Calculations on a gain peak (mostly the O-H stretch of hydrogen-bonded OH bonded to Si; the lower in wavenumber of 2 such) in the infrared difference spectrum (after less before, reacting groups only, field normal to the surface, 20 cm-1 line width) of the step Al-O-H* + Hf(NMe2)4 → Al-O-Hf(NMe2)3* + HNMe2 (earlier: AlMe3 monomer binds at O-H and loses Me as CH4, then H2O replaces the grafted group's Me with OH, releasing CH4 (twice)) on (101)-oriented alpha-cristobalite SiO2 with 4.9 Q3 Si-OH surface sites per nm² (cell area 1.6 nm²) with r2SCAN+rVV10 (remark: such values missed their lab check in r2SCAN+rVV10; the product may have lower forms) yield a harmonic wavenumber of 2020 cm⁻¹.